DFT results

With r2SCAN, we obtain for GaAlSbAs (I212121) (remark: doubtful: it includes the strain energy of another functional's geometry) an enthalpy of mixing ΔH_mix from the P-4m2 end members GaAlSb2 and GaAlAs2 of 18.22 meV/atom.